Calculated properties

compound & system & functional & remark & result \\
\hline
bare TiN(100) surface & MoCl5 adsorbed on a full inhibitor layer of 1,2-ethanedithiol (bound by ethanedithiol → C2H5S2* + ½ H2; 3.4 per nm²), A = 1.78 nm² per cell & transition-state theory on optB88-vdW//r2SCAN+rVV10 & not checked against measurements; it binds more strongly between the inhibitors; its electronic state is in doubt; the adsorbed precursor is ionized, so this holds only at about one per cell; the reference layer relaxed to a lower form; with estimated vibrations & Arrhenius E$_{des}$ for intact molecular desorption at 400 °C 1.60 eV; decadic logarithm of the molecular desorption rate constant in s⁻¹ at 250 °C 1.4; decadic logarithm of the molecular desorption rate constant in s⁻¹ at 400 °C 4.9; decadic logarithm of the molecular desorption rate constant in s⁻¹ at 550 °C 7.1 \\
a-HfO$_2$ (6.7 OH/nm²) & tetrakis(dimethylamido)hafnium adsorbed on a full inhibitor layer of butyltrihydroxysilane (bound by Si(nBu)(OH)3 + OH* → SiC4H11O3* + H2O; 4.2 per nm²), A = 1.19 nm² per cell & transition-state theory on r2SCAN+rVV10 & not checked against measurements; one patch of a glass that a learned potential made; the reference layer relaxed to a lower form; with estimated vibrations & Arrhenius E$_{des}$ for intact molecular desorption at 250 °C 0.64 eV; log10 of the pre-exponential factor for molecular desorption in s⁻¹ at 250 °C 19.1; decadic logarithm of the molecular desorption rate constant in s⁻¹ at 150 °C 11.5; decadic logarithm of the molecular desorption rate constant in s⁻¹ at 250 °C 13.0 \\